Sc35AlSb18P18 (P3m1)
functional: r2SCAN
mean atomic volume: 21.9 A^3/atom